RPBE run on Cl substituting for Al at the coincidence interface of Al-terminated θ-CuAl2(001) with Ti(0001), one solute atom per 1.08 nm², matched at 3:15 surface cells, rotated by 15°, Ti strained by 0.1% and -3.6% (remark: not checked against measurements; an idealized interface, with no sites tried inside the Ti; the partner has distorted; the interface was relaxed in a higher electronic state) finished: lowest segregation energy, referenced to a substitutional site in bulk CuAl₂ (negative values favour segregation) = -1.32 eV
PBE0-D3(BJ)//ωB97X-D3(BJ) run on gaseous Ni(MeCp)(allyl), name: (allyl)(methylcyclopentadienyl)nickel (remark: not checked against measurements; the double hybrid and the other functionals disagree) finished: vertical ionization energy = 6.70 eV, VDE (anion) = 1.05 eV
r2SCAN with a full core hole run on amorphous InGaZnO₄, O atom (neighbours Ga at 1.95 Å (which has 4 O), Zn at 2.04 Å (4 O), Zn at 2.07 Å (5 O), In at 2.10 Å (5 O)), defect-free, quenched sample 1, 1 eV broadening, energy scale calibrated to ZnO's measured peak (remark: not checked against measurements; a learned potential made the glass) finished: O K-edge absorption cross section at the 1st of 3 peaks = 1.03 Mb, O K-edge XAS intensity at the top of peak 2 of 3 (as a cross section) = 0.90 Mb, O K-edge absorption cross section at the 3rd of 3 peaks = 0.89 Mb
r2SCAN ΔSCF run on amorphous InGaZnO_x (In/Ga/Zn molar ratio 2/1/2), Zn atom (with a share of the trapped electrons; neighbours O at 1.94, 1.98 and 2.21 Å; nearest metal In at 2.71 Å; 4.77 Å from the defect) at interstitial H (charge -1; as a hydroxyl; nearest metals In at 2.6 Å, Zn at 2.7 Å, In at 2.7 Å, In at 2.7 Å and In at 2.8 Å) (remark: not checked against measurements; a learned potential made the glass; it may ionize in a larger cell; metals trap two of the electrons, and in HSE06 such forms are almost never as stable as charge +1; includes a lasting rearrangement of the glass; without the cell's charged background, about 0.2 eV higher per unit of positive charge) finished: XPS chemical shift ΔE_b of the Zn 2p level relative to its mean in the defect-free film = -0.37 eV